Simulation summary

formula	space group	system	functional	remark	result
MnFe2Co	P2/m, No. 10	Ni_Fe defect, 25% Ni doping	revPBE	-	electronic density of states near the Fermi level (within about 0.4 eV) 1.175 states/eV per atom; spin polarisation in the vicinity of the Fermi level -7.74 %; total magnetic moment per cell 16.91 μ_B; largest atomic spin magnetic moment 2.653 μ_B
Si4GeC3	P-43m, No. 215	H_C defect, 16.7% H doping	DFT-LDA	-	electronic density of states near the Fermi level (within about 0.4 eV) 0.128 states/eV per atom
Ge4Si3C	P3m1, No. 156	Mn_Si defect (site 1 of 3), 16.7% Mn doping	DFT (PBEsol)	doubtful	electronic density of states near the Fermi level (within about 0.4 eV) 0.228 states/eV per atom; total magnetic moment per cell 3.495 μ_B; largest atomic spin magnetic moment 3.252 μ_B
Si4CGe3	Amm2, No. 38	C_Si^{×} defect (next to 2 C), 32-atom supercell	GFN1-xTB (tight binding)	-	electronic density of states near the Fermi level (within about 0.4 eV) 0.350 states/eV per atom
Co2ZrGa Heusler alloy	-	Al_Ga defect, 1 out of 8	DFT (PBEsol)	-	electronic density of states near the Fermi level (within about 0.4 eV) 0.600 states/eV per atom; spin polarisation in the vicinity of the Fermi level 32.73 %; total magnetic moment per cell 7.86 μ_B; largest atomic spin magnetic moment 0.562 μ_B
silver aluminium telluride	Pm, No. 6	Cd_Ag defect (site 3 of 4), 12.5% Cd doping	PW91	-	electronic density of states near the Fermi level (within about 0.4 eV) 0.464 states/eV per atom
MoN	P63/mmc	Nb substituting for Mo (site 1 of 2), 1 in 16	DFT-LDA	-	electronic density of states near the Fermi level (within about 0.4 eV) 0.373 states/eV per atom
orthorhombic palladium disulfide	-	-	DFT-LDA	-	electronic density of states near the Fermi level (within about 0.4 eV) 0.168 states/eV per atom
Hf2NP	R-3m, No. 166	C_N defect, 25% C doping	LDA (VWN)	-	electronic density of states near the Fermi level (within about 0.4 eV) 0.266 states/eV per atom
Zr2CN	P-3m1, No. 164	-	SCAN	-	electronic density of states near the Fermi level (within about 0.4 eV) 0.216 states/eV per atom
Co2CuAu3In6	P2/m	-	DFT-LDA	-	electronic density of states near the Fermi level (within about 0.4 eV) 0.558 states/eV per atom; largest atomic spin magnetic moment 0.000 μ_B
MnP-type IrSi	Pnma	Al substituting for Si, 1 in 16	DFT (PBE)	-	electronic density of states near the Fermi level (within about 0.4 eV) 0.373 states/eV per atom